First-principles data

[DFT-HSE06] α-GeTe, point defect Sb(Te): transition level above valence band (0/-1) = 0.00 eV, transition level below conduction band (0/-1) = 0.73 eV
[DFT-r2SCAN] CaF2 [Fm-3m], interstitial F (remark: the host may rearrange around F_i(+1)): transition level above valence band (+1/0) = -0.15 eV
[r2SCAN with HSE06 band edges] ZrO2 [P42/nmc, #137], point defect Sr(Zr) (remark: further charges may be stable): transition level above valence band (0/-2) = 1.11 eV, transition level below conduction band (0/-2) = 4.60 eV
[DFT-HSE06] SrS3 [P-421m, #113], point defect V(S), at (0.18, 0.68, 0.47) on a 4e lattice site (remark: further charges may be stable): transition level above valence band (+1/0) = 0.31 eV, transition level below conduction band (+1/0) = 2.28 eV, transition level above valence band (0/-1) = 2.40 eV, transition level below conduction band (0/-1) = 0.19 eV